Simulation summary

[SevenNet-0 (machine-learned potential)] rhombohedral Ga2NP (R3m, #160), under biaxial strain of +3% in the (0001) plane: strain energy = 11.81 meV atom⁻¹, average in-plane stress (σxx + σyy)/2 (tensile > 0) = 3.819 GPa
[r²SCAN] SrGaTaO5 (C2/c): E_f = -2.9 eV atom⁻¹